When the reaction SiH3CH3* → CH3* + SiH3* on Co/Si-terminated CoSi(100) precovered with 1.9 (EtCp) per nm² (surface cell area 1.56 nm²) is calculated with harmonic transition-state theory on r2SCAN+rVV10//rev-vdW-DF2 (remark: the same calculation in rev-vdW-DF2 missed its lab check on clean surfaces' barriers; the slab's lower magnetic state isn't used), the 300 °C reverse rate constant per site at unit coverages, log10(k/s⁻¹) is 1.9 and the decadic logarithm of the reactive sticking coefficient at 300 °C in the absence of blocking by the layer is -1.5.
When the band of the rock of CH3 bonded to N (the 2nd highest in wavenumber of 3 such; 3 modes per cell) at the reacting site after the step O-H* + Hf(NMe2)4 → O-Hf(NMe2)3* + HNMe2 on Si₀.₅Ge₀.₅(100), dimers OH-terminated on Si and H-terminated on Ge, alternating sides along the row (cell area 1.2 nm²) is calculated with r2SCAN+rVV10 (remark: one random arrangement of the alloy; the product may have lower forms), the harmonic band position averaged over modes with intensities as weights is 1148 cm-1 and the harmonic frequency with H replaced by D is 923 cm-1.
When the reaction Ti-O + H2S → Ti-SH + H-O of one molecule with one Ti-O bond in a-TiO₂ (one bond selected for low E_TS, r = 1.88 Å, CN(attacked Ti) = 6 O, CN(leaving O) = 3 Ti, θ(Ti–O–Ti) = 94° and 131° relative to the bond) is calculated with PBE0-D3(BJ) on r2SCAN+rVV10 geometries (remark: a learned potential made the glass; the attacked bond doesn't fully break; a higher saddle may lie on the way), the calculated Γ-point band gap of the cell at the transition state is 4.04 eV.
When the reaction Hf-O + H2 → Hf-H + H-O of one molecule with one Hf-O bond in a-HfAl₂O₅ (one representative scissile bond (2.11 Å), attacked Hf centre bound to 8 O, leaving-group O bound to 2 Al and 1 Hf at 106° and 113° to the scissile bond) is calculated with PBE0-D3(BJ) on r2SCAN+rVV10 geometries (remark: a learned potential made the glass), the calculated band gap at Γ of the host cell before the molecule is added is 6.43 eV and the calculated zone-center band gap of the supercell with the intact molecule next to the reaction site is 6.40 eV.
When the reaction Hf(py)2* + 4 F* → Hf vacancy + HfF4(py)2(g) (py = pyridine) at a top Hf atom (originally bonded to 6 F) on amorphous HfOF₂ (1.39 nm² surface cell) is calculated with r2SCAN+rVV10 (remark: not checked against measurements; a state may be metastable; one site of one small amorphous model), the E_des of the etch product is 3.92 eV.
When the reaction ScCp2Cl* → ScCp2* + Cl* on Al/Sc-terminated Al3Sc(111) precovered with 10.3 H per nm² (2.03 nm² cell) is calculated with harmonic transition-state theory on optB88-vdW//rev-vdW-DF2 (remark: the same calculation in rev-vdW-DF2 missed its lab check on clean surfaces' barriers; any barrier to entering the layer is left out; may be too fast, as any rise to the separated fragments isn't counted), the decadic logarithm of the reactive sticking coefficient at 300 °C in the absence of blocking by the layer is 0.0.
We ran TASK on r2SCAN geometries on Si3Ge (P-4m2) with Bi on 1.04% of the Si sites (3.8×10²⁰ cm⁻³) (ordered alloy, periodic array of neutral dopants, site beside 2 Si and 2 Ge, at the undoped r2SCAN lattice, site symmetry mm2, no spin-orbit coupling) (remark: the same calculation in HSE06 missed its lab check; another form is close in energy, and other methods may prefer it) and found that its m*_opt (undoped host, rigid bands, same electron concentration) is 0.433 m_e and its unscreened plasma frequency ħω_p (rigid-band model of the undoped host, same electron density) is 1.10 eV.
We ran r2SCAN on HSE06 geometries on Sc_Hf–Al_Hf in ferroelectric orthorhombic HfO₂ (charge -1, spin 1/2, about C1 symmetry, nucleus: Al with 6 O at 1.91 to 2.03 Å, part of the defect, 1.91 Å from the atom with the most spin) (remark: this charge is never the stable one; the electron may be partly the host's own; the isotropic part lacks core polarization) and found that its a_iso(²⁷Al) is -27.8 MHz and its ²⁷Al anisotropic hyperfine constant b (A∥ = a + 2b) is 0.87 MHz.
We ran r2SCAN+rVV10 with HSE06 band edges on the Liᵢ defect in B3 AlSb (under the most favourable growth conditions for the dopant, Δμ_Li = -0.85 eV relative to the elemental phase) (remark: a lower state may be missing; not checked against measurements) and found that its ΔE_f(q = +1) with the Fermi energy at the VBM is -0.37 eV and its defect formation energy E^f for a mid-gap Fermi level is 0.50 eV.
We ran PBEsol on the band of the antisymmetric Al-O stretch of OH bonded to two Al (one mode per cell) at the reacting site after the step Ru(chd)(CO)3 → Ru(chd)(CO)2* + CO (chd = 1,3-cyclohexadiene) on hydroxylated (0001) surface of α-Al₂O₃ at a bridging OH coverage of 15.3 nm⁻² (cell area 1.4 nm²) (remark: the product may have lower forms) and found that its average bond length for the stretching mode is 1.886 angstrom.
When the reaction Co(iPr-dad)2* → Co(iPr-dad)* + iPr-dad* on Si-terminated CoSi2(111) precovered with 6.1 H per nm² (1.49 nm² cell, iPr-dad: 1,4-diisopropyl-1,4-diazabutadiene) is calculated with optB88-vdW//rev-vdW-DF2 (remark: the same calculation in rev-vdW-DF2 missed its lab check on clean surfaces' barriers; a structure isn't fully relaxed), the forward barrier E_a,fwd, referenced to the adsorbed reactant is 1.11 eV and the TS energy shift, covered minus clean surface, gas-referenced is 0.62 eV.
We ran harmonic transition-state theory on optB88-vdW//rev-vdW-DF2 on the reaction RuCp2* → Ru(cyclo[CCHCHCHCH])(Cp)* + H* on Ru(10-15) precovered with 8.9 CO per nm² (1.69 nm² cell) (remark: the same calculation in rev-vdW-DF2 missed its lab check on clean surfaces' barriers; any barrier to entering the layer is left out; may be too fast, as any rise to the separated fragments isn't counted) and found that its decadic logarithm of the reactive sticking coefficient at 300 °C in the absence of blocking by the layer is -0.1.
When the reaction Ir(hfac)(CO)2* + O* → Ir(CF3C(O)CC(CF3)O)(CO)2* + OH* on Ir(111) precovered with 5.0 O per nm² (1.61 nm² cell, hfac: hexafluoroacetylacetonate) is calculated with rev-vdW-DF2 (remark: this method missed its lab check on clean surfaces' barriers; the clean surface's cell may differ in width), the TS energy shift, covered minus clean surface, gas-referenced is 1.10 eV.
We ran DLPNO-CCSD(T)/CBS//B3LYP-D4 plus ωB97M-V/SMD solvation on the hydrolysis of the Si-Si bond in SiH₂(SiH₃)-SiH₃ (a cluster model of silicon) in aqueous solution (adduct-free direct route in pure H₂O, 4 explicit waters in addition to the reactants) (remark: this method missed its lab check; the change with temperature is unreliable) and found that its lg(k/s⁻¹) per bond from Eyring theory in pure H2O at 80 °C is -10.5 and its lg(k/s⁻¹) per bond from Eyring theory in pure H2O at 160 °C is -7.8.
We ran LDA on a bilayer of GaSe-type GaInS2 (S-Ga-In-S from the bottom) on PtSe2 in AbC BaaB stacking (bottom-up stacking notation, uppercase anions, strained into a commensurate 1×1 cell) (remark: not checked against measurements) and found that its calculated energy band gap is 1.2 eV.
We ran HISS on a Ge vacancy defect near the (001) Ge/GeO₂ interface (on the Ge side, 7.9 Å from interface 1, site with 4 Ge nearest neighbors, Fermi level at the Ge valence band maximum, Ge reservoir) (remark: one site in one model; not converged with the cell's size; not checked against measurements) and found that its E_form(q = +1) is 3.89 eV, its E_form(q = -1) is 3.99 eV, its E_form(q = -2) is 4.46 eV and its E_form(q = -3) is 5.32 eV.
We ran optB88-vdW//rev-vdW-DF2 on SiH₃N(CH₃)₂* → N(CH₃)₂* + SiH₃* on silicon-terminated tetragonal MoSi₂(112) with 19.4 preadsorbed Mo/nm² (surface cell area 1.24 nm²) (remark: the same calculation in rev-vdW-DF2 missed its lab check on clean surfaces' barriers; the barrier may be too high, as the path starts above the reactants' lowest state; the surface itself rearranges; the layer rearranges into a higher form than its reference, and a lower one may exist; it binds differently on the clean surface) and found that its TS energy shift, covered minus clean surface, gas-referenced is -1.36 eV.
We ran r2SCAN+rVV10//rev-vdW-DF2 on the reaction Ti(N(CH3)2)2(NH3)(Cp)* → Ti(HN(CH3)2)(N(CH3)2)(NH2)(Cp)* on N/Ti-terminated TiN(100) (remark: this method puts whole depositions too far uphill) and found that its reaction energy at infinite separation of the adsorbed species is -0.19 eV.
We ran rev-vdW-DF2 on Mo(N(CH3)2)4 adsorbed on Mo(321) precovered with 5.4 CH3 per nm² (1.67 nm² cell) (remark: this method missed its lab check on clean surfaces; the layer rearranges into a higher form than its reference, and a lower one may exist; the search may have missed a lower arrangement of the layer) and found that its ΔE_ads (negative for stable adsorption) is -2.22 eV.
When the band of the O-H stretch of hydrogen-bonded OH bonded to Si (one mode per cell) at the reacting site before the step Hf-O-H* + Zr(NMe2)4 → Hf-O-Zr(NMe2)3* + HNMe2 (earlier: HfCl4 binds at O-H and loses Cl as HCl, then H2O replaces the grafted group's Cl with OH, releasing HCl (three times)) on α-cristobalite SiO2(101) with 4.9 single silanols per nm² (1.6 nm² cell) is calculated with PBEsol (remark: not checked against measurements; rough, from few k-points), the infrared intensity per cell, sum of the two in-plane polarizations is 1700 km/mol.
When the reaction SiCl2CH3* → SiClCH3* + Cl* on Si-terminated Mo5Si3(110) is calculated with rev-vdW-DF2, the length of the breaking Si-Cl bond in the transition state is 2.28 angstrom, the modulus of the imaginary harmonic frequency of the transition structure on a rigid slab is 8 cm-1, the Q_ads^TS (Bader, net) is -0.35 e and the ZPE(TS) − ZPE(reactant state) is -0.02 eV.
When a free-standing (110) slab, 0.47 nm thick, of TaC in Fm3̄m, No. 225 (3-layer slab) is calculated with r2SCAN (remark: magnetic here, unlike the bulk, perhaps spuriously), the largest local magnetic moment on any atom is 0.22 Bohr magnetons, the lowest site magnetic moment (largest moment taken as positive) is -0.03 Bohr magnetons and the net total of the atom-resolved magnetic moments (6-atom cell) is 0.39 Bohr magnetons.
We ran RPBE at r2SCAN's lattice on Hᵢ–As_B in zincblende BAs (q = +1, C3v) (remark: the cell may be too small) and found that its defect bond length d_H-As from a single-k-point calculation in the 64-site supercell is 1.564 angstrom.
When interstitial Ru in Ga3AlP4 in P-43m (an ordered alloy) is calculated with r2SCAN, the ruthenium Bader net charge at a total defect charge of +2 is 0.08 e, the ruthenium Bader net charge at a total defect charge of +1 is -0.03 e, the ruthenium Bader net charge at a total defect charge of 0 is -0.14 e, the ruthenium Bader net charge at a total defect charge of -1 is -0.45 e and the ruthenium Bader net charge at a total defect charge of -2 is -0.63 e.
We ran r2SCAN+rVV10 on the band of the C-H stretch of CH3 bonded to N (the 2nd highest in wavenumber of 6 such; 2 modes per cell) at the reacting site after the step Hf(NMe2)4 → Hf(NMe2)3* + NMe2* on uncovered AlN(101̄0) (cell area 0.9 nm²) (remark: the product may have lower forms) and found that its lowest harmonic frequency in the band is 3130 cm-1 and its harmonic frequency ω of the band's highest-frequency mode is 3153 cm-1.
When an O atom (bonded to 3 Ga; 2.97 Å from the defect) at an O vacancy holding one H (charge +1; as H on metal; the missing O was bonded to 4 Ga; nearest metals Ga at 1.9 Å, Ga at 2.2 Å, Ga at 2.3 Å, Ga at 2.5 Å and Ga at 3.3 Å) in a-In-Ga-O (cation ratio In:Ga = 1:5) is calculated with HSE06 on r2SCAN geometries (remark: such values missed their lab check; a learned potential made the glass), the C_Q (e²qQ/h) of ¹⁷O is 5.29 MHz.
We ran r2SCAN on O_As–As_Ga in cubic GaAs (charge -1, atom: As with 3 As at 2.50 to 3.03 Å, 1 Ga at 2.67 Å and 1 O at 2.75 Å, part of the defect) and found that its net Bader charge on As in the ground state is 0.09 e and its shift in the QTAIM atomic charge of As from its value in the defect-free crystal is 0.76 e.
When Br/Pd(111) with 3.8 Br atoms nm⁻² adsorbed on the originally clean surface (0.79 nm² surface cell) is calculated with rev-vdW-DF2//r2SCAN+rVV10 (remark: its electronic state is in doubt; r2SCAN+rVV10 missed its lab check on level shifts; r2SCAN+rVV10's magnetism here may be an artefact), the WF is 5.33 eV and the work function change upon surface modification is -0.18 eV.
When a Ni atom (in C3NiO3; bonded to 3 C, and to 3 Pt of the surface) of the adsorbed product of the step Ni(CO)4 → Ni(CO)3* + CO* on adsorbate-free Pt (111) facet (adsorbate coverage of 0.94 per nm²) is calculated with r2SCAN ΔSCF on r2SCAN+rVV10 geometries (remark: not checked against measurements; the program warned about the relaxation's electronic state; the product may have lower forms; less sure for a transition metal in a compound), the XPS chemical shift of Ni 2p3/2 vs. Ni bonded to 4 C in Ni(CO)₄(g) (adsorbate-free surface work function added) is -2.77 eV, the initial-state Ni 2p3/2 binding energy shift (vs. Ni bound to 4 C in gaseous Ni(CO)₄, work function of the adsorbate-free surface added) is -0.25 eV and the final-state (FS) term of the Ni 2p3/2 CLS (ref. Ni bound to 4 C in Ni(CO)₄ gas, adsorbate-free surface WF added) is -2.52 eV.
When the reactant complex of the gas-phase ligand exchange GaH(C2H5)2 + BH3 → GaH2(C2H5) + BH2CH2CH3 (singlet) is calculated with PW6B95-D3(BJ)//ωB97X-D3(BJ) (remark: not checked against measurements), the 298 K enthalpy referenced to the isolated reactants is -158.3 kJ mol⁻¹.
We ran r2SCAN on a Ga atom (bonded to 4 O; 3.28 Å from the defect) at an O vacancy (charge 0; the missing O was bonded to 1 Ga and 2 Zn; nearest metals Ga at 1.5 Å, Zn at 1.8 Å, Zn at 2.1 Å, Ga at 2.8 Å and Ga at 3.3 Å) in a-Ga-Zn-O (cation ratio Ga:Zn = 1:1) (remark: such values missed their lab check; a learned potential made the glass; the sign means little, as η is near 1) and found that its gallium-71 quadrupolar coupling C_Q is -11.6 MHz and its asymmetry η_Q of the quadrupole coupling tensor is 0.92.
We ran r2SCAN on Vac_Ta–Pd_Ta in theta-TaN in P6̄m2, No. 187 (minimum-energy geometry along the jump path) (remark: a rival form or path lies close; not checked against measurements) and found that its lowest principal elastic dipole moment (positive sign: defect expands the lattice) is -22.2 eV, its intermediate principal elastic dipole component (sign convention: positive = expansive) is 1.8 eV and its largest principal value of the elastic dipole tensor (positive for lattice expansion) is 2.0 eV.